Computed values

DFT (PBEsol) predicts that CsPbIBr2 (space group Cmc2_1, No. 36) has a K_0 of 16 GPa.
DFT (PBEsol) gives Ti6V2CN3 (space group Cm) a K_0 of 194 GPa.
DFT (r2SCAN) gives IrPd (space group Fddd, No. 70) a K_0 of 283 GPa.
PET-OMat-S (machine-learned potential) gives AgAuTe (space group C2/m, No. 12) (remark: doubtful: it relaxed to a cell whose proportions differ from the given one's by over 8%) a K_0 of 20 GPa.
DFT (r2SCAN) predicts that Zn2PCl (space group I-42d, No. 122) has a K_0 of 50 GPa.
DFT (r2SCAN) predicts that Sr2La2CoTe2O12 (space group R-3, No. 148) has a K_0 of 113 GPa.
DFT (PBEsol) gives Nb2ZrVB3 (space group Cm) a K_0 of 178 GPa.
SevenNet-l3i5 (machine-learned potential) gives Mn2Co2Ni2Au2N (space group Fmmm, No. 69) a K_0 of 112 GPa.